Computed values

| formula | space group | system | theory | volume per atom [Å3/atom] |
|---|---|---|---|---|
| Ge8Si7C | Cm | at 4 GPa | LDA | 18.7 |
| ordered Ga0.5Al0.5N | Cm | - | PBEsol | 10.9 |